Simulation summary

r2SCAN on r2SCAN+rVV10 geometries run on Pca2_1 ZrO₂ (011) slab in vacuum (8 cation layers), c-axis polarization, per 38 Å² cell: 2 extra F⁻ on the positive side, 2 F in place of O on the negative side (remark: not checked against measurements) finished: bulk energy of the parent phase with respect to monoclinic P21/c bulk = 50.0 meV per cation
r2SCAN on r2SCAN+rVV10 geometries run on a free-standing (001) film of 6 cation layers cut from tetragonal (P42/nmc) Hf0.5Zr0.5O2, indexed on a 3.6 × 3.6 × 5.2 Å cell, Hf and Zr in alternate planes, with 1 NH3 taken up on each face per 26 Å² cell (remark: not checked against measurements) finished: bulk energy of the parent phase with respect to monoclinic P21/c bulk = 113.7 meV per cation
PBEsol on r2SCAN+rVV10 geometries run on Pca2_1 HfO₂ (111) slab in vacuum (5 cation layers), polar direction c, 3 O → 2 N exchanges at a density of 1 per 45 Å² on each side (remark: not checked against measurements) finished: bulk energy of the parent phase with respect to monoclinic P21/c bulk = 60.0 meV per cation, difference in vacuum energy level, positively poled face minus negatively poled face = -0.69 eV